Computed values

an O vacancy near the interface of HfO2 on GaN(0001), 1.9 Å into the amorphous HfO2 from interface 2, the N face, (000-1), of GaN against HfO2, at a site bonded to 2 Hf, Fermi level at the VBM of GaN, against O2 molecules by HISS (remark: one site in one model; not checked against measurements) → defect formation energy E_f for q = +1 2.44 eV, defect formation energy E_f for q = 0 6.28 eV, defect formation energy E_f for q = -1 10.20 eV, defect formation energy E_f for q = -2 14.49 eV
W atom at an interstitial site inside a suspended 2H-MoS2 monolayer by HSE06 (remark: the same atoms are lower as another defect; such values missed their lab check) → (1+/0) CTL above the VBM 0.35 eV, (1+/0) CTL below the CBM 1.87 eV, position of the +1/0 defect transition level relative to E_vac -6.02 eV, (0/1−) CTL above the VBM 2.36 eV, (0/1−) CTL below the CBM -0.13 eV, position of the 0/-1 defect transition level relative to E_vac -4.02 eV
Ag at the Σ11 (113)[1-10] symmetric tilt grain boundary in bcc Mo, one solute atom per 0.99 nm² by RPBE (remark: only its sign in r2SCAN was checked against measurements) → change in ideal work of separation per segregant atom, Rice-Wang thermodynamic model, segregant at its most favourable site on either fracture surface (negative if embrittling) -1.07 eV
Ag at the Σ5 (310)[001] symmetric tilt grain boundary in fcc Ir, substituting for Ir, 4.28 solute atoms per nm² by PBEsol+SOC + Landauer transport (remark: the same calculation in r2SCAN missed its lab check on pure metals' clean boundaries; the solute changed the boundary's structure; may not be converged) → RA_doped − RA_clean -0.006 fΩ m², area-specific resistance 0.820 fΩ m², mean reflection coefficient for electrons 61.5 %, ballistic Landauer conductance per unit area 0.7502 ×10¹⁵ S/m²
cubic SiC (3C, F-43m) with 6.25% of the silicon atoms replaced by titanium (3.0×10²¹ cm⁻³), periodic dopants in the neutral charge state, lattice vectors of the r2SCAN-relaxed undoped host, spin-orbit effects omitted by TASK on r²SCAN geometries (remark: not checked against measurements) → no. of free carriers per dopant (host conduction or valence band) 0.00
TaAl3 (I4/mmm, #139), D022, uniaxial [001] tension under a fixed hydrostatic pressure of 4 GPa, all other stress components relaxed, stress and strain taken as increments from the hydrostatic state by r2SCAN → lateral strain ε_lat normal to the plane containing the load axis and [100] at 1% longitudinal tensile strain -0.2 %, lateral strain ε_lat normal to the plane containing the load axis and [100] at 2.5% longitudinal tensile strain -0.4 %, lateral strain ε_lat normal to the plane containing the load axis and [100] at 5% longitudinal tensile strain -0.7 %, lateral strain ε_lat normal to the plane containing the load axis and [100] at 7.5% longitudinal tensile strain -1.0 %, lateral strain ε_lat normal to the plane containing the load axis and [100] at 10% longitudinal tensile strain -1.2 %, lateral strain ε_lat normal to the plane containing the load axis and [100] at 12.5% longitudinal tensile strain -1.3 %
corundum (Al2O3), Zn-Ge pair (ZnAl–GeAl), charge -1, spin 1/2, about C3 symmetry, nucleus: Al with 6 O at 1.83 to 1.99 Å, 2.82 Å from the atom with the most spin, mean of 3 alike by HSE06 (remark: this charge is never the stable one; the isotropic part lacks core polarization) → aluminum-27 A-tensor principal value closest to zero -3.20 MHz, intermediate-magnitude principal component of A(²⁷Al) -4.54 MHz, ²⁷Al principal hyperfine constant A_ii (largest in magnitude) -4.81 MHz
clean wurtzite ZnO(10-10), ordered monolayer of the carboxylic acid C12H22O2 (R-COOH → RCOO* + H*, R = undec-10-enyl, H* on a surface anion), molecular coverage 3.98 nm⁻², 2 per periodic cell by BEEF-vdW on rev-vdW-DF2 geometries (remark: not checked against measurements) → SAM formation energy per molecule vs the unfunctionalized surface and gas-phase precursor (negative if exothermic) -2.49 eV